According to WC, the (100) facet of RbNaO in #129 (6.1 Å thick layer) has an ionization energy of 2.50 eV. According to PBEsol, the (11-20) surface of Mg2SeTe in R-3m (10.0 Å film) has an ionization energy of 4.67 eV. According to r2SCAN, the (100) surface of LaVO4 in P4/nbm (5.7 Å film) has an ionization energy of 7.30 eV. According to r2SCAN, a two-dimensional (2D) nanosheet of Bi2Te3 (bismuth telluride) has an ionization energy of 5.48 eV. According to SG4, the (100) facet of K2HOBr in #11 (19.0 Å thick layer) has an ionization energy of 4.29 eV. At the PBEsol level, the (010) facet of TlCdSb in #62 (4.9 Å thick layer) shows an ionization energy of 3.99 eV. At the r2SCAN level, the (100) facet of Cd3Hg2S4Se in #119 (6.3 Å thick layer) shows an ionization energy of 5.64 eV. According to r2SCAN+D4, a two-dimensional (2D) nanosheet of SrTl2O2 in #166 (thickness 1 layer) has an ionization energy of 5.34 eV.